Simulation summary

perovskite-phase SrHfO3 with Ga occupying 1 of the Hf sites and F occupying 1 of the O sites in 8 formula units, lowest arrangement found, stress-free, space group P1
functional: r2SCAN+rVV10
remark: not checked against measurements
average bond length dav of Sr: 2.692 angstrom
minimum first-shell bond length R_min of Sr: 2.498 angstrom
effective coordination number of Sr: 8.4
max. Sr displacement from ideal site: 0.18 angstrom
average bond length dav of Hf: 2.071 angstrom
minimum first-shell bond length R_min of Hf: 1.964 angstrom

S at the Mo/TiN coincidence phase boundary, (110) plane of Mo against the N-terminated (111) plane of TiN, one solute atom per 0.98 nm², matched at 14:13 surface cells, rotated by 0.8°, TiN strained by 0.2% and -2.7%
functional: RPBE
remark: not checked against measurements; an idealized interface, with no sites tried inside the TiN
lowest segregation energy, referenced to a substitutional site in bulk Mo (negative values favour segregation): -0.84 eV